With DFT (LDA), we obtain for TiWAlC in P6_3mc (cell parameters taken from TiWRuC) a density of states N(E) averaged over approximately E_F ± 0.2 eV of 0.399 states/eV per atom.

Calculations on InRh in Pm-3m (cell parameters taken from YRh) with DFT-PBE yield a density of states N(E) averaged over approximately E_F ± 0.2 eV of 0.712 states/eV per atom and a mean Fermi velocity ⟨v_F⟩ of 3.569 10⁵ m/s.

With r2SCAN+SOC, we obtain for B2 RhGa in Pm-3m a density of states N(E) averaged over approximately E_F ± 0.2 eV of 0.395 states/eV per atom and a mean Fermi velocity ⟨v_F⟩ of 4.900 10⁵ m/s.

With BLYP, we obtain for L12 Ag3In a density of states N(E) averaged over approximately E_F ± 0.2 eV of 0.348 states/eV per atom and a mean Fermi velocity ⟨v_F⟩ of 11.28 10⁵ m/s.